Computed values

Crystal, Space group, System, Method, Net spin moment of the cell [μB], Largest spin moment on one atom [μB]
BaO6Cl2, "Fdd2, orthorhombic", "Cl-site S, 1 out of 8", mTASK, 1.007, 0.237